Formula	Space group	Theory	Result
Sn<sub>2</sub>NbTa<sub>3</sub>O<sub>12</sub>	P1	DFT-HSE06	mean bond length at the Nb site for 6-fold coordination 2.008 Å
Ti2NbCo4Ge4	Immm	DFT-r2SCAN	mean bond length at the Nb site for 6-fold coordination 2.692 Å
Nb<sub>3</sub>TaNa<sub>4</sub>Se<sub>6</sub>Te<sub>2</sub>	Cm	DFT-PBEsol	mean bond length at the Nb site for 6-fold coordination 2.642 Å; mean bond length at the Ta site for 6-fold coordination 2.683 Å
TaNbAsP	Cm	DFT-r2SCAN	mean bond length at the Nb site for 6-fold coordination 2.584 Å; mean bond length at the Ta site for 6-fold coordination 2.578 Å
NbTaCl<sub>6</sub>Br<sub>2</sub>	C2	HSE06+D3	mean bond length at the Nb site for 6-fold coordination 2.467 Å; mean bond length at the Ta site for 6-fold coordination 2.449 Å